Computed values

## reaction TiCpCl3* + SiCl3* → TiCpCl2* + SiCl4* on Si/Ti-terminated C54-TiSi2(131) (axes a < b < c)
rev-vdW-DF2 results
remark: this method missed its lab check; only an estimate, as no saddle converged; the top lies below the separated reactants or products
activation barrier with respect to the separately adsorbed reactants: 0.80 eV

## reaction Rh(EtCp)(chd)* + O* → Rh(chd)* + cyclo[C(CH2CH3)(O)CHCHCHCH]* on Rh(211) precovered with 7.9 O per nm², 1.78 nm² cell, chd: 1,3-cyclohexadiene
optB88-vdW//rev-vdW-DF2 results
remark: the same calculation in rev-vdW-DF2 missed its lab check on clean surfaces' barriers; the layer rearranges into a higher form than its reference, and a lower one may exist; an adsorbate's ring lies on the surface, and has nearly left its metal; the surface itself rearranges; DFT didn't follow the whole path
activation barrier with respect to the separately adsorbed reactants: 1.48 eV

## reaction Mo(N(CH3)2)4* + H* → Mo(N(CH3)2)3* + HN(CH3)2* on Mo(321) precovered with 10.8 H per nm², 1.67 nm² surface supercell
optB88-vdW//rev-vdW-DF2 results
remark: the same calculation in rev-vdW-DF2 missed its lab check on clean surfaces' barriers; only an estimate, as no saddle converged
activation barrier with respect to the separately adsorbed reactants: 1.09 eV

## reaction Ir(EtCp)(chd)* + O* → Ir(cyclo[C(CH2CH2)CHCHCHCH])(chd)* + OH* on Ir(100), chd: 1,3-cyclohexadiene
optB88-vdW//rev-vdW-DF2 results
remark: the same calculation in rev-vdW-DF2 missed its lab check; an adsorbed state has a lower form, perhaps behind a barrier
activation barrier with respect to the separately adsorbed reactants: 1.35 eV